We ran DFT-HSE06 on a hydrogen interstitial defect neighboring a silicon-on-hafnium antisite defect in hafnium(IV) silicate (I41/amd) (remark: some electrons of Si_Hf–H_i(-3) may be the host's own) and found that its (3−/1−) thermodynamic transition level above the valence band edge is 6.70 eV and its (3−/1−) thermodynamic transition level below the conduction band edge is 0.54 eV.

We ran r2SCAN with HSE06 band edges on Zr vacancy in Zr3GeO8 (I-42m) (site 4d at 0 0.5 0.25, in the growth that favours it most) and found that its defect formation energy ΔH_D,q (q = +4, E_F = E_V) is 3.31 eV, its defect formation energy ΔH_D,q (q = +3, E_F = E_V) is 3.96 eV, its defect formation energy ΔH_D,q (q = +2, E_F = E_V) is 4.80 eV, its defect formation energy ΔH_D,q (q = +1, E_F = E_V) is 5.53 eV, its defect formation energy ΔH_D,q (q = 0, E_F = E_V) is 7.19 eV and its defect formation energy ΔH_D,q (q = -1, E_F = E_V) is 8.87 eV.

When a random solid solution of Pb0.733Ag0.267Te (Fm-3m) is calculated with r2SCAN+rVV10, the mean nearest-neighbour Pb–Te distance is 3.20 angstrom and the mean nearest-neighbour Ag–Te distance is 3.05 angstrom.

When a neutral indium monovacancy in antiperovskite Sc3InC (In-rich regime) is calculated with DFT-r2SCAN, the unrelaxed E_form is 4.45 eV.